According to r2SCAN+SOC, the (001) surface of Ti3MoC3 (space group Cmcm) (6.4 Å film) (remark: doubtful: it includes the strain energy of another functional's geometry) has a surface energy of 1.88 J/m2.
According to r2SCAN, NbRhPt3(001) (space group Cmcm) (film 7.7 angstroms in thickness) has a surface energy of 2.46 J/m2.
At the PET-OMAD-S (machine-learned potential) level, Nb4GaC2P(11-20) (space group P-6m2) (film 6.4 angstroms in thickness) shows a surface energy of 2.51 J/m2.
At the PBEsol level, TiNbMoZn(110) (space group P4mm) (film 6.9 angstroms in thickness) shows a surface energy of 2.30 J/m2.
At the SevenNet-0 (machine-learned potential) level, Sr5O4(101) (space group I4/m) (film 8.8 angstroms in thickness) shows a surface energy of 0.15 J/m2.
According to r2SCAN, WCo2Ni(100) (space group I4/mmm) (film 7.2 angstroms in thickness) has a surface energy of 3.39 J/m2.
According to N12, CoPtCu(100) (space group I4mm) (film 10.6 angstroms in thickness) (remark: doubtful: it includes the strain energy of another functional's geometry) has a surface energy of 2.09 J/m2.
According to r2SCAN, zircon-type GdVO4(100) (film 10.8 angstroms in thickness) has a surface energy of 0.62 J/m2.
At the PET-MAD-S 1.6 (machine-learned potential) level, the (11-20) surface of BaGa (space group P63/mmc) (14.0 Å film) shows a surface energy of 0.61 J/m2.
According to LDA, YAuSi(11-20) (space group P-6m2) (film 10.7 angstroms in thickness) (remark: doubtful: it includes the strain energy of another functional's geometry) has a surface energy of 1.67 J/m2.
At the PBEsol level, YInO3(100) (space group Pnma) (film 11.6 angstroms in thickness) shows a surface energy of 1.27 J/m2.
At the PET-OMat-S (machine-learned potential) level, Ti2Te3(100) (space group C2/m) (film 12.0 angstroms in thickness) shows a surface energy of 0.07 J/m2.